Calculations on the etch step (*O)SiF3 + COF2(g) → *OCOF + SiF4(g) (COF2 breaking the last Si-O back bond; once the site has reacted with 1 HF) on geminal-silanol-terminated α-quartz SiO2(0001) (9.7 OH nm⁻²) (cell area 1.44 nm²) with HSE06-D3(BJ)//r2SCAN+rVV10 (remark: not checked against measurements; includes a rearrangement after desorption) yield a desorption energy of the gaseous product of -0.28 eV.